## CuAuO(SeO₃) (P1̄)
r2SCAN+rVV10 results
D_calc: 6.71 g cm⁻³
formation energy with respect to competing phases: 60 meV atom⁻¹
cohesive energy: 3.73 eV/atom